Task: estimate the HISS result for missing O atom near the interface of a Si4O5N2 film on Si(001) (0.3 Å into the amorphous Si4O5N2 from interface 1, total charge 0, reaction: Si-Si + HF → Si-F + H-Si) (remark: one path at one site in one model; the reactants have a lower arrangement; not checked against measurements).
Answer: energy change from the isolated neutral site and gaseous HF to the initial state 0.96 eV

Task: estimate the r2SCAN+rVV10 result for an O vacancy near the interface of SiO2 on Si0.75Ge0.25(001) strained to Si (0.1 Å into the amorphous SiO2 from interface 1, total charge 0, reaction: Si-Si + HF → Si-F + H-Si) (remark: one path at one site in one model; not checked against measurements).
Answer: energy change from the isolated neutral site and gaseous HF to the initial state -0.29 eV, energy of the transition state with respect to the neutral site plus free HF 1.31 eV and energy of the final state with respect to the neutral site plus free HF -1.56 eV